First-principles data

Formula & Space group & Functional & Result \\
\hline
MgTiNb$_{2}$N$_{4}$ & R-3m & a learned potential, on a structure that the potential relaxed and DFT didn't & MLIP-relaxed volume (no DFT relaxation) 10.13 A^3/atom; energy of formation ΔE$_{f}$ from a machine-learned interatomic potential at the geometry optimized with that potential rather than DFT -1.311 eV/atom; energy relative to competing phases from a machine-learning potential, on a geometry optimized with the potential but not with DFT 138 meV per atom \\
Sc$_{5}$GeS$_{4}$ & I4/m & r²SCAN with the coupling to phonons & electronic heat capacity coefficient calculated with r2SCAN, after any correction for spin-orbit interaction 14.21 mJ/(mol K²) \\
β-cristobalite-type GeO2 & I-42d & HSE & total magnetic moment per atom 0.0 μB per atom \\
ordered K$_{0.5}$Na$_{4.5}$InO$_{4}$ & Pnma & r²SCAN & total magnetic moment per atom 0.0 μB per atom \\